Computed values

AlMeCl2 adsorbed on bare C54-TiSi2(001), coverage 0.64 per nm², reacted: 2 of its Cl on 1 Ti, its Al on 2 Si and 2 Ti, its C on 1 Ti, 1 of its H on 1 Ti, inserted into a surface bond, and in the surface 2 Si-Si and 2 Si-Ti bonds opened and 1 Si-Ti and 1 Si-Si bonds formed by r2SCAN+rVV10 (remark: not checked against measurements; the thin slab distorts; counts from the monomer, though the vapour can be largely dimers; the surface is metastable, as it has a lower form; other products may be lower) → E_ads for reactive adsorption from the gas phase (negative if exothermic) -2.73 eV
Ge [P6₃/mmc], interstitial Na at the I3 (T2) stacking fault on (0001), charge state +1 by r2SCAN (VASP) → Bader partial charge of sodium at the most energetically favourable position within or adjacent to the fault 0.8 e, d_min(Na–Ge) at the lowest-energy site in or beside the fault 2.730 Å, Bader charge of Na far from the fault 0.8 e, distance from Na to its nearest Ge neighbor in the bulk-like region far from the fault 2.728 Å
m-ZrO₂, vacancy–vacancy complex (V_O–V_O), charge -1, spin 1/2, on the O site with 4 Zr at a mean 2.21 Å and the O site with 4 Zr at a mean 2.21 Å, about Ci symmetry, nucleus: Zr with 7 O at 2.03 to 2.29 Å, 3.93 Å from the atom with the most spin, mean of 2 alike by r2SCAN on HSE06 geometries (remark: hardly checked against measurements for such a metal; the orbital term is left out, and may be large; the isotropic part lacks core polarization; in a test radical the isotropic part was over 25% off the all-electron value) → ⁹¹Zr dipolar hyperfine term T (A∥ = a_iso + 2T) -0.17 MHz
rutile TiO₂, (111) film at +3% biaxial strain, space group Cc, the ideal rutile cell's axes a ≤ b by r2SCAN+rVV10 (remark: not checked against measurements; functionals disagree on how polar it is; undoped rutile TiO2 comes out much too soft) → average polar shift of Ti in the a direction 0.031 Å, mean polar off-centring of titanium along the b axis 0.031 Å, average Ti polar off-centering along c 0.032 Å
amorphous SiO₂ with 4.1 OH per 100 Å² of surface, reaction [C2H3O2]* + Ru(dmpd)2 → dmpd* + [C2H3O2]Ru(dmpd) (Ru(dmpd)2 = bis(2,4-dimethylpentadienyl)ruthenium) at a full inhibitor layer of acetic acid (bound by AcOH + OH* → C2H3O2* + H2O; 3.4 per nm²), simulation cell cross-section 1.45 nm² by ωB97M-V//r2SCAN+rVV10 (remark: not checked against measurements; a higher saddle may lie on the way; from a constrained structure, not a true saddle; one patch of a glass that a learned potential made; the slab has a lower form) → E_TS − E(separated reactants) 2.65 eV, ΔE‡ (from the adsorbed state) 3.52 eV
CO* -> C* + O* on Al-terminated RuAl(100) by harmonic transition-state theory on r2SCAN+rVV10//rev-vdW-DF2 (remark: the same calculation in rev-vdW-DF2 missed its lab check on barriers) → lg(k_fwd/s⁻¹) at 200 °C 2.5, lg(k_fwd/s⁻¹) at 300 °C 4.0, lg(k_fwd/s⁻¹) at 400 °C 5.1, log10 of the reverse reaction rate per site in s⁻¹ at unit coverages and 300 °C 2.5, log₁₀ of the surface reaction probability per collision from the gas phase at 300 °C -4.2
diamond cubic Si, Ge–S complex (Ge_Si–S_Si), charge 0, atom: Si with 3 Si at 2.34 to 2.35 Å and 1 S at 2.36 Å, 2.4 Å from the defect by PBEsol ΔSCF on r2SCAN geometries (remark: such values missed their lab check; one k-point can split like atoms by about 0.3 eV; the frozen core may make Si's shifts 10 to 20% too large; less sure, as charge may have moved towards the hole) → ΔBE(Si 2p) vs. defect-free bulk 0.47 eV
CH3C(O)NCH adsorbed on Cu(111) by RPBE//rev-vdW-DF2 (remark: the same calculation in rev-vdW-DF2 missed its lab check) → formation energy ΔE_f with respect to gaseous CH₄, NH₃, H₂O and H₂ 6.14 eV
gaseous TaCl2(NH2), name: amidodichlorotantalum by B2GP-PLYP-D3(BJ)//ωB97X-D3(BJ) (remark: a ground state's spin is unsure) → E_el(S = 1) − E_el(S = 0) 0.01 eV
gaseous CoBr(CO)3⁺, doublet, cation of: bromotricarbonylcobalt by ωB97X-D3(BJ) (remark: a ground state's spin is unsure) → Hirshfeld partial charge on cobalt 0.29 e, Hirshfeld partial charge on bromine -0.02 e, least positive net Hirshfeld charge on one coordinated CO 0.24 e, maximum Hirshfeld partial charge among the CO ligands 0.26 e, Co Hirshfeld spin population 1.09, Br Hirshfeld spin population -0.06
bare MgO(100), etch step CHF3(g) → CHF2 (on 1 Mg and 1 O) + F (on 1 Mg) (CHF3 breaking its C-F bond), 1.41 nm² cell by HSE06-D3(BJ)//r2SCAN+rVV10 (remark: not checked against measurements) → intrinsic activation barrier (referenced to the adsorbed reactants) 2.78 eV, relative TS energy (separated reactants = 0) 2.46 eV, E_a (reverse) 2.64 eV, effective activation energy E_a,eff (greatest rise from any state to any later state) 2.78 eV
amorphous In-Zn oxide (In:Zn = 1:1), metal atom (of those within 4 Å) whose 1s level changes most at interstitial H (charge +1) by LAK on r2SCAN geometries (remark: such values missed their lab check; a learned potential made the glass; some sites aren't minima in HSE06; some sites include a lasting rearrangement of the glass) → site-averaged magnitude of the ⁶⁷Zn NMR quadrupolar coupling C_Q (7 such Zn sites) 29.0 MHz, min abs(C_Q) of ⁶⁷Zn over 7 sites where the atom is Zn 14.2 MHz, greatest magnitude of C_Q = e²qQ/h for ⁶⁷Zn among 7 sites where the species is Zn 52.7 MHz, SD (1σ) of abs(C_Q) for ⁶⁷Zn over 7 Zn sites 13.1 MHz
β-Si₃N₄, interstitial Ta (Taᵢ), charge +1, spin 1, about S6 symmetry, nucleus: N with 3 Si at 1.71 to 1.73 Å, 4.46 Å from the atom with the most spin, mean of 6 alike by r2SCAN on HSE06 geometries (remark: in a test radical the isotropic part was over 25% off the all-electron value) → a_iso(¹⁴N) 0.55 MHz, ¹⁴N anisotropic hyperfine constant b (A∥ = a + 2b) 0.10 MHz
F₂ on a (2×1)-O overlayer at threefold hollows on Mo(110), θ_O = 1/2 ML, coverage 0.89 per nm², reacted: split into 2 × F (on Mo), 1 F-F bond opened by rev-vdW-DF2 → closest bonding distance of adsorbate F to surface Mo 2.11 Å
an interstitial O2 molecule in amorphous Ga-Zn oxide (Ga:Zn = 5:1), at a site beside a void where it rests at charge 0 as a triplet O2 molecule, with O bonded to Zn at 2.46 Å, and O bonded to no metal by HSE06 (relaxed in HSE06) (remark: a learned potential made the glass; not checked against measurements, and a related check on crystals missed; one site in one model) → charge-state transition level (0/2-) under the CBM 1.10 eV, charge-state transition level (0/-) under the CBM 1.17 eV, charge-state transition level (-/2-) under the CBM 1.03 eV
Ir [Fm-3m], relaxed [100] tensile loading at a fixed hydrostatic pressure of −2 GPa, stress and strain measured from equilibrium at that pressure by r2SCAN meta-GGA (remark: past the first instability in r2SCAN) → ΔH at tensile strain ε = 12.5% 271.5 meV atom⁻¹, ΔH at tensile strain ε = 15% 367.0 meV atom⁻¹, ΔH at tensile strain ε = 17.5% 466.8 meV atom⁻¹, ΔH at tensile strain ε = 20% 568.8 meV atom⁻¹, ΔH at tensile strain ε = 22.5% 670.8 meV atom⁻¹, ΔH at tensile strain ε = 25% 771.8 meV atom⁻¹
InGaZnO₄ (amorphous), O atom (neighbours Zn at 1.98 Å (which has 4 O), In at 2.09 Å (5 O), In at 2.16 Å (5 O), In at 2.16 Å (5 O)), undefected host, quenched structure no. 1, broadening width 1 eV, energies corrected to reproduce the experimental peak in ZnO by r2SCAN with a full core hole (remark: such values missed their lab check; a learned potential made the glass) → energy position of peak 5 of 5 in the O K-edge X-ray absorption near-edge structure 547.4 eV
β-LiPb [Pm-3m] by PBEsol + Boltzmann transport (remark: the same calculation in r2SCAN missed its lab check; the phonons aren't converged; the lattice has imaginary phonons at 295 K in one or more functionals) → carrier mean free path of the electrons at 295 K, as the ρλ product over the electron-phonon resistivity 6.55 nm, current-weighted electron MFP at 295 K 6.85 nm
gaseous BaH2, name: barium dihydride by ωB97M-V//ωB97X-D3(BJ) (remark: not checked against measurements) → vertical IE 7.51 eV, ionization energy (adiabatic, cation rearranged) 5.34 eV, EA_v 0.42 eV, adiabatic electron affinity (EA_a) 0.50 eV, anion vertical detachment energy 0.52 eV
C_i near the SiO₂/4H-SiC interface, polar (0001) and (000-1) faces, depth 4.2 Å in 4H-SiC, interface 1, (0001) Si-face 4H-SiC against SiO₂, 1 C + 2 Si coordinated (charge +2), 1 C + 3 Si coordinated (charge -2) by HISS (remark: one site in one model; a lower state of another sort isn't counted; its depth differs with its charge; the same calculation in HSE06 missed its lab check) → position of the 0/-1 charge transition level relative to the valence-band maximum of 4H-SiC 3.16 eV
BN [F-43m], Y on B's site, neutral, 1e20 defects/cm³ by HSE06 (partly with r2SCAN force constants) + T-matrix and Boltzmann transport (remark: the same calculation in r2SCAN missed its lab check; from a small supercell, whose images affect the defect strongly) → suppression of the phonon thermal conductivity at room temperature 68 %, 1/κ_defective − 1/κ_pristine at room temperature 2.4 m K/kW
Co at the (11-23)[1-100] symmetric tilt grain boundary in hcp Ru, substituting for Ru, 3.63 solute atoms per nm² by DFT (PBEsol) (remark: the solute changed the boundary's structure; the functionals differ on the solute's moment) → Co solute magnetic moment 0.96 μB
Si–Si bond cleavage in the SiGeSn cluster model Si(SiH₃)(SnH₃)(OH)-SiH₃ by F⁻ in aqueous solution, 3 additional explicit H₂O, etchant at 1 mol L⁻¹, associative reaction path by r2SCAN-D4/SMD//B3LYP-D4 (remark: this method missed its lab check) → ΔG of the product complex vs. separated reactants (25 °C) -50.1 kJ/mol
gaseous PtI2, name: platinum diiodide by ωB97X-D3(BJ) → harmonic vibrational wavenumber (mode 1 of 4, in increasing order) 27 cm-1, harmonic vibrational wavenumber (mode 2 of 4, in increasing order) 28 cm-1, harmonic vibrational wavenumber (mode 3 of 4, in increasing order) 195 cm-1, harmonic vibrational wavenumber (mode 4 of 4, in increasing order) 264 cm-1
gaseous GaH(NEtMe)⁻, singlet, anion of: (ethylmethylamido)hydridogallium by ωB97X-D3(BJ) → distance between the central Ga atom and a coordinating H atom 1.718 Å, distance between Ga and N 1.946 Å, H–Ga–N valence angle 94 °
bare TiN(100) surface, dicarbonyl(methylcyclopentadienyl)(nitrosyl)molybdenum adsorbed on a full inhibitor layer of bis(dimethylamino)dimethylsilane (bound by SiMe2(NMe2)2 → SiC4H12N* + C2H6N*; 1.1 per nm²), less one molecule per cell,, 1.78 nm² surface unit cell, gas-phase pressure of 10 Pa by transition-state theory on optB88-vdW//r2SCAN+rVV10 (remark: not checked against measurements; its electronic state is in doubt; with estimated vibrations) → log10 of the equilibrium fractional coverage of the molecular (non-dissociated) precursor state at 250 °C, ignoring its reactions 0.0
3C-SiC, Sr replacing Si (Sr_Si), defect density 1e20 cm-3, +2 charge state, 2 unpaired spins, electron-phonon scattering not included by r2SCAN + T-matrix and Boltzmann transport (remark: this method missed its lab check on dopants that give free carriers; the defect's scattering is probably a little low; leaves out scattering by the defect's spin or reorientation) → average phonon-defect scattering rate at 2 THz due to force-constant changes only 1.3 ns⁻¹, average phonon-defect scattering rate at 3 THz due to force-constant changes only 9.3 ns⁻¹, average phonon-defect scattering rate at 4 THz due to force-constant changes only 70 ns⁻¹, average phonon-defect scattering rate at 6 THz due to force-constant changes only 230 ns⁻¹, average phonon-defect scattering rate at 8 THz due to force-constant changes only 140 ns⁻¹, average phonon-defect scattering rate at 12 THz due to force-constant changes only 93 ns⁻¹
F on O's site in amorphous Ga-Zn oxide (Ga:Zn = 1:1), at an O site originally bonded to Ga at 1.79 Å, Zn at 1.90 Å, Zn at 1.95 Å, Fermi level at the conduction band minimum, against ½F2 and ½O2 by HISS (remark: a learned potential made the glass; not checked against measurements; one site in one model) → formation energy at charge +1 0.08 eV
dissociation of adsorbed (CH₃)₃CNH₂ into adsorbed (CH₃)₃CNH and H on Mo/Si-terminated tetragonal MoSi₂(110) by rev-vdW-DF2 (remark: not checked against measurements) → surface reaction energy ΔE, each adsorbate in its own cell 0.16 eV
layered hexagonal (held flat) ZnO, clamped to the wurtzite phase's (0001) plane at +1% biaxial strain by r2SCAN+rVV10 → mean net Bader charge of Zn 1.31 e, mean net Bader charge of O -1.31 e
amorphous HfO2 with 6.7 OH per nm², (cyclopentadienyl)tris(dimethylamido)hafnium adsorbed on a full inhibitor layer of 3-hexyne (bound by hexyne + H* → C6H11*; 2.5 per nm²), less one molecule per cell,, 1.19 nm² cell by transition-state theory on r2SCAN+rVV10 (remark: not checked against measurements; one patch of a glass that a learned potential made; with estimated vibrations) → Arrhenius parameter E_a of molecular desorption at 250 °C 0.97 eV, log10 of the prefactor of molecular desorption in s⁻¹ at 250 °C 19.1, common logarithm of k_des in s⁻¹ for the molecularly adsorbed species leaving intact at 150 °C 7.6, common logarithm of k_des in s⁻¹ for the molecularly adsorbed species leaving intact at 250 °C 9.8, common logarithm of k_des in s⁻¹ for the molecularly adsorbed species leaving intact at 350 °C 11.3
(2×1) Si₀.₅Ge₀.₅(100) with one hydrogen atom chemisorbed on each atom of the surface dimers, etch step (*Ge)2(*GeH)Si(OH) + H2O(g) + H2O(g) → (*Ge)(*GeH)Si(OH)2 + *GeH + H2O(g) (H2O breaking the Si-Ge back bond, with a second H2O as the proton's relay), cleavage of the 2.39 Å bond of the Si initially coordinated by O at 1.66 Å and Ge at 2.39, 2.39 and 2.46 Å, cell area 1.22 nm² by r2SCAN+rVV10 (remark: its k-points omit Γ, so the gap may be too wide; one random arrangement of the alloy) → position of the slab's lowest empty electronic level after the step and loss of any gaseous product (vacuum level set to zero) -3.20 eV